Simulation summary

DD-r2SCANH+SOC gives indium(II) selenide in C2/m, monoclinic a calculated band gap E_g of 1.67 eV. In the lab, InSe (phase not stated) shows a band gap of 1.23 eV (single crystal, 298 K, indirect).

PET-OMAD-S (machine-learned potential) predicts that pyroxene-type GaBiO3 has a cell volume per atom of 13.8 Å³ per atom.